formula, symmetry, system, method, result
Bi₂ZrO₅, P2₁/c, treated as non-magnetic, r2SCANh, calculated energy band gap 2.95 eV
In4As3S, I-42m, -, r2SCAN+rVV10, atomic volume 28.6 A^3/atom
YMn2GeC, Cmcm, (111) surface, r²SCAN, γ_surf 1.62 J/m2
TiP, P63/mmc, (10-10) surface, r2SCAN+rVV10, γ_surf 1.64 J/m2
NiTiWO₆, P4₂nm, -, r2SCAN+U, atomic volume 10.7 A^3/atom
barium hexaselenodiphosphate(IV), P2₁/c, -, HSE, calculated direct gap E_g^dir 3.22 eV; calculated E_gap with SO coupling 3.15 eV
TaPd₂Cu(001), Pmmn, -, r²SCAN, r2SCAN-calculated hydrogen adsorption energy ΔE_H -0.38 eV; r²SCAN adsorption energy of OH -1.097 eV; difference in adsorption energy (H minus OH) at the r2SCAN level 0.72 eV
Ag₂CdSiTeSe₃, Cm, Ti_Si, "the study of a defect (r2SCAN+rVV10, against HSE06's band edges)", "defect formation energy (DFE) with E_F at the center of the band gap, under defect-favoring growth conditions 0.71 eV"